PBEsol ΔSCF on r²SCAN+rVV10 geometries run on clean Pt(111) surface, Ru atom (bonded to 4 O) of intact adsorbed RuO4, θ = 0.94 nm⁻² (remark: not checked against measurements; less sure for a transition metal in a compound) finished: XPS chemical shift of Ru 3d5/2 vs. Ru bonded to 4 O in RuO4(g) (adsorbate-free surface work function added) = -6.40 eV